First-principles data

crystal	symmetry	system	theory	remark	result
Y3Pt2PdIn2Sn	Amm2, No. 38	-	GGA-PBEsol	doubtful	density of electronic states g(E) within roughly 0.2 eV on either side of the Fermi level 0.465 states/eV per atom
NiCu4(101) slab	I4/mmm, No. 139	5.0 Å film	r²SCAN	-	density of electronic states g(E) within roughly 0.2 eV on either side of the Fermi level 0.675 states/eV per atom
ScAgGa	Immm, No. 71	-	HISS	-	density of electronic states g(E) within roughly 0.2 eV on either side of the Fermi level 0.380 states/eV per atom
BaCaZn(010) slab	C2/m, No. 12	4.4 Å film	GGA-PBEsol	-	density of electronic states g(E) within roughly 0.2 eV on either side of the Fermi level 1.379 states/eV per atom
Ta10Nb	-	thin film exposing the (001) face, about 7 Å thick ({510} on the underlying cubic axes), with Ti for the outermost Ta	GGA-PBEsol	-	density of electronic states g(E) within roughly 0.2 eV on either side of the Fermi level 1.287 states/eV per atom
ZrNiAuAl	P-3m1, No. 164	-	r²SCAN	-	density of electronic states g(E) within roughly 0.2 eV on either side of the Fermi level 0.461 states/eV per atom
YScCu	-	(110) film, about 12 Å thick (on the ordered crystal's own axes), with Ag for the outermost Cu	BLYP	-	density of electronic states g(E) within roughly 0.2 eV on either side of the Fermi level 1.333 states/eV per atom
Sc3Pd2	P4/mmm	(110) surface, 6.9 Å film	r²SCAN	-	density of electronic states g(E) within roughly 0.2 eV on either side of the Fermi level 0.982 states/eV per atom
Sc6Au5Ag(010) slab	Cmmm, No. 65	7.2 Å film	HSE	-	density of electronic states g(E) within roughly 0.2 eV on either side of the Fermi level 0.728 states/eV per atom
Sr4RhAg(110) slab	C2/c, No. 15	14.3 Å film	N12	-	density of electronic states g(E) within roughly 0.2 eV on either side of the Fermi level 0.693 states/eV per atom
Fe3Ga2	R-3m	(10-11) surface, 16.7 Å film	r²SCAN	-	density of electronic states g(E) within roughly 0.2 eV on either side of the Fermi level 0.541 states/eV per atom; spin polarization near EF -28.33 %; largest on-site spin moment 2.878 μB
V4W3Cr	P4/mmm	-	HSE	-	density of electronic states g(E) within roughly 0.2 eV on either side of the Fermi level 0.734 states/eV per atom
AgCuZn2(100) slab	I-4m2, No. 119	9.3 Å film	GGA-PBEsol	doubtful	density of electronic states g(E) within roughly 0.2 eV on either side of the Fermi level 0.324 states/eV per atom
Ti2MoPd	Fm-3m	(110) surface, 4.4 Å film	r2SCAN+SOC	-	density of electronic states g(E) within roughly 0.2 eV on either side of the Fermi level 0.731 states/eV per atom
Sc4RhGa3(110) slab	P4/mmm, No. 123	11.6 Å film	r²SCAN	doubtful	density of electronic states g(E) within roughly 0.2 eV on either side of the Fermi level 0.619 states/eV per atom
Nb2V3Fe	P63/mmc	(10-10) surface, 4.3 Å film	GGA-PBEsol	-	density of electronic states g(E) within roughly 0.2 eV on either side of the Fermi level 1.333 states/eV per atom
NbMoSe2Te2	Cm, No. 8	ultrathin sheet, 2 layers	r2SCAN+D3(BJ)	-	density of electronic states g(E) within roughly 0.2 eV on either side of the Fermi level 0.624 states/eV per atom
TiNbV	P4/nmm	(110) surface, 8.9 Å film	HSE	-	density of electronic states g(E) within roughly 0.2 eV on either side of the Fermi level 1.030 states/eV per atom
BaAuGe(11-20) slab	P-6m2, No. 187	4.4 Å film	HSE	-	density of electronic states g(E) within roughly 0.2 eV on either side of the Fermi level 0.957 states/eV per atom
CaMn2NP	-	(100) film, about 7 Å thick (on the ordered crystal's own axes), with Ni for the outermost Mn	GGA-PBEsol	-	density of electronic states g(E) within roughly 0.2 eV on either side of the Fermi level 0.769 states/eV per atom; spin polarization near EF -17.47 %; largest on-site spin moment 0.699 μB
ZrNi2Al5(100) slab	I4/mmm, No. 139	8.0 Å film	GGA-PBEsol	-	density of electronic states g(E) within roughly 0.2 eV on either side of the Fermi level 0.515 states/eV per atom
LaAgAl4Ge2	R-3m	(10-10) surface, 3.7 Å film	DFT-LDA	-	density of electronic states g(E) within roughly 0.2 eV on either side of the Fermi level 0.648 states/eV per atom
Pt3AuZn4(110) slab	P4/mmm, No. 123	4.0 Å film	HISS	-	density of electronic states g(E) within roughly 0.2 eV on either side of the Fermi level 0.289 states/eV per atom
CaPtSiGe2(100) slab	I4mm, No. 107	17.4 Å film	DFT-LDA	-	density of electronic states g(E) within roughly 0.2 eV on either side of the Fermi level 0.314 states/eV per atom
Hf2CuZn6(0001) slab	P-3m1, No. 164	11.1 Å film	HSE12s	-	density of electronic states g(E) within roughly 0.2 eV on either side of the Fermi level 0.695 states/eV per atom
Ti6Sn2O(111) slab	Fm-3m, No. 225	14.3 Å film	HSE	-	density of electronic states g(E) within roughly 0.2 eV on either side of the Fermi level 0.673 states/eV per atom
SrCuNiP2(100) slab	I-4m2, No. 119	12.0 Å film	HSEsol	-	density of electronic states g(E) within roughly 0.2 eV on either side of the Fermi level 0.278 states/eV per atom
V2MoPd	-	thin film exposing the (110) face, about 11 Å thick, with Pt for the outermost Pd	HSE	-	density of electronic states g(E) within roughly 0.2 eV on either side of the Fermi level 0.647 states/eV per atom
VCr2Mn	I4/mmm	(100) surface, 8.0 Å film	r²SCAN	-	density of electronic states g(E) within roughly 0.2 eV on either side of the Fermi level 0.960 states/eV per atom
NiSn6Bi(110) slab	C2/m, No. 12	17.1 Å film	HISS	-	density of electronic states g(E) within roughly 0.2 eV on either side of the Fermi level 0.345 states/eV per atom
Mg6PtAg2(10-10) slab	P-3m1, No. 164	16.2 Å film	HISS	doubtful: the cells may differ in a second way, such as a distortion that only some of them made, so their differences needn't come from the stated change	density of electronic states g(E) within roughly 0.2 eV on either side of the Fermi level 0.335 states/eV per atom
ordered InAs0.25Sb0.75	C2/m, No. 12	-	DFT-LDA	-	density of electronic states g(E) within roughly 0.2 eV on either side of the Fermi level 0.602 states/eV per atom